Simulation summary

We ran DFT (LDA) on ordered InP0.25As0.75 [I-42m, #121] and found that its min. optical phonon freq. at Γ (imag. as negative) is 52.28 cm-1.
We ran DFT-PBEsol on Zr2CuGe [P4/mmm, #123] (same cell size and shape as Ti2CuGe) and found that its min. optical phonon freq. at Γ (imag. as negative) is 121.4 cm-1.
We ran DFT-r2SCAN on L12 PdCu3 [Pm-3m, #221] and found that its min. optical phonon freq. at Γ (imag. as negative) is 147.6 cm-1.
When La4CuIn3 [Pmm2, #25] is calculated with DFT-r2SCAN, the min. optical phonon freq. at Γ (imag. as negative) is 26.36 cm-1.